bare Cu(111) slab, (dimethylamino)dimethyl(3,3,3-trifluoropropyl)silane adsorbed, 0.88 nm² cell; r2SCAN+rVV10 (remark: crowded by its periodic images); change in the cell's dipole moment on adsorption (positive if its positive end points outward) 0.56 e Å; change in work function on adsorption -1.13 eV; zero-point correction to the adsorption energy 0.00 eV; harmonic entropy of adsorption (250 °C, 1 bar) -216 J/(mol K)